Simulation summary

r2SCAN+rVV10 gives H4B2O4 (tetrahydroxydiboron) in P21/c, no. 14 a mean Bader charge (H) of 0.65 e, a mean Bader charge (B) of 1.60 e and a mean Bader charge (O) of -1.45 e. r2SCAN+rVV10 gives NbTe2 (niobium ditelluride) in Fmm2, no. 42 a mean Bader charge (Nb) of 1.21 e and a mean Bader charge (Te) of -0.61 e. r2SCAN+rVV10 shifted to the HSE06 gap gives C10H10O6 in P-1, no. 2 a refractive index at 589 nm (at 21° from c) of 1.51, a refractive index at 589 nm (at 36° from a) of 1.85 and a refractive index at 589 nm (at 33° from b) of 1.88. DFT-r2SCAN predicts that Ru1 Ti5 Zn4 in P4/mmm, no. 123 has a plasma frequency of 1.61 eV, a rms Fermi velocity of 2.22 ×10⁵ m/s, a resistivity times mean free path of 46.3 ×10⁻¹⁶ Ω m², a lowest plasma frequency of 1.51 eV, a highest plasma frequency of 1.66 eV and a resistivity times mean free path along best axis of 43.8 ×10⁻¹⁶ Ω m². DFT-r2SCAN predicts that Au1 Ga6 Pd5 in Cmmm, no. 65 has a nearest neighbours (Pd–Ga) of 2.62 Å and a nearest neighbours (Au–Ga) of 2.69 Å. DFT-r2SCAN predicts that W3Ru in Pm-3n has a formation energy of 0.11 eV/atom. DFT-r2SCAN predicts that Cr2 Na1 O8 Y1 in I-4m2, no. 119 has a mean Bader charge (Na) of 0.90 e, a mean Bader charge (Y) of 2.33 e, a mean Bader charge (Cr) of 2.20 e and a mean Bader charge (O) of -0.95 e. r2SCAN+rVV10 gives Cu3Te4 in C2/m (remark: metallic, and in good metals electrons carry most of the heat) a bulk over shear modulus of 1.93, a longitudinal sound speed of 2.71 km/s, a transverse sound speed of 1.50 km/s, a mean sound speed of 1.67 km/s, a Debye temperature of 173 K and a minimum lattice thermal conductivity of 0.38 W/(m K). DFT-r2SCAN gives Al3 Ni2 Th1 in P6/mmm, no. 191 a quadrupole coupling size (Ni) of 2.41 MHz, a highest NQR line (Ni) of 1.20 MHz, a field gradient Vzz (Al) of -1.31 ×10²¹ V/m², a field gradient's asymmetry (Al) of 0.07, a quadrupole coupling size (Al) of 4.66 MHz and a highest NQR line (Al) of 1.40 MHz. DFT-r2SCAN predicts that Au1 Ga3 Mg1 in P21/m, no. 11 has a field gradient Vzz (Mg) of 1.23 ×10²¹ V/m², a field gradient's asymmetry (Mg) of 0.06, a quadrupole coupling size (Mg) of 5.90 MHz and a highest NQR line (Mg) of 1.77 MHz. DFT-r2SCAN gives Zr2CuAg in P4mm a mean Bader charge (Cu) of -0.69 e and a mean Bader charge (Ag) of -0.84 e. r2SCAN shifted to the HSE06 gap gives CuAuIn2S4 in Fmm2 a refractive index at long wavelengths of 2.62, an electronic permittivity of 6.88, a refractive index at 589 nm of 2.96, a birefringence at long wavelengths of 0.224, a birefringence at 589 nm of 0.388 and an onset of direct absorption at 1 per μm of 1.87 eV. DFT-r2SCAN predicts that Ga1 Mn2 O7 Sr2 Y1 in Ima2, no. 46 has a mean spins with what they induce (Mn) of 4.86 μB. r2SCAN+U predicts that K2 O15 Si6 U1 in C2/c, no. 15 has a mean Bader charge (K) of 0.89 e, a mean Bader charge (U) of 2.72 e, a mean Bader charge (Si) of 3.34 e and a mean Bader charge (O) of -1.64 e. r2SCAN+rVV10 shifted to the HSE06 gap gives C6HOF5 in P21/c, no. 14 a refractive index at long wavelengths of 1.66, an electronic permittivity of 2.76, a refractive index at 589 nm of 1.69, a birefringence at long wavelengths of 0.250, a birefringence at 589 nm of 0.273 and a Abbe number of 28. r2SCAN+rVV10 gives KTlPu2Cl8 in P2/m a site moments (Pu) of 4.79 μB. DFT-r2SCAN gives ordered Sr3In0.5Ga0.5 in I4/mmm, no. 139 an electrons per atom (filled shells, Ga 4p) of 2.9 and a band centre from the Fermi level (filled shells, Ga 4p) of -1.11 eV. DFT-r2SCAN gives Cu1 Rh4 Ti3 in R-3m, no. 166 a wavelength (dip in reflectance) of 660 nm and a reflectance (dip in reflectance) of 48 %. DFT-r2SCAN gives Ir1 Mn1 Ru1 Ta1 in F-43m, no. 216 a sizes of spin moments (with spin-orbit coupling, Mn) of 3.96 μB, a sizes of spin moments (with spin-orbit coupling, Ru) of 0.53 μB, a sizes of spin moments (with spin-orbit coupling, Ir) of 0.34 μB and a net spin moment (with spin-orbit coupling) of 4.88 μB per formula unit. DFT-r2SCAN predicts that Bi2 Pd5 in C2/m, no. 12 has an elastic constant (C44) of 24.9 GPa, an elastic constant (C55) of 29.5 GPa, an elastic constant (C66) of 27.0 GPa, an elastic constant (C15) of -3.5 GPa, an elastic constant (C25) of -2.9 GPa and an elastic constant (C35) of 8.4 GPa. As measured, RbH2PO4 (tetragonal, I-42d) has a density of 2.8 g/cm³ (single crystal, 298 K). DFT-r2SCAN gives ferroelectric RbH2PO4 in Fdd2 a shear modulus of 13.5 GPa, a Young's modulus of 34.7 GPa, a Poisson ratio of 0.29, a density of 2.85 g/cm³, a hydrostatic bulk modulus of 27.1 GPa and a universal anisotropy index of 3.9. DFT-r2SCAN predicts that Pd1 Si2 Y3 Zn3 in P-62m, no. 189 has a plasma frequency of 2.79 eV, a rms Fermi velocity of 3.57 ×10⁵ m/s, a resistivity times mean free path of 25.7 ×10⁻¹⁶ Ω m², a lowest plasma frequency of 2.56 eV, a highest plasma frequency of 3.20 eV and a resistivity times mean free path along best axis of 20.3 ×10⁻¹⁶ Ω m². DFT-r2SCAN gives Mg1 Pt4 Si3 Y2 in P-4m2, no. 115 a states at Fermi level with spin-orbit coupling of 0.45 per eV per atom and a cohesive energy with spin-orbit coupling of 5.55 eV/atom. DFT-r2SCAN gives Ge2 Nb5 Sb1 in I4/mcm, no. 140 a permittivity at 633 nm (ε1) of 0.56 and a permittivity at 633 nm (ε2) of 18.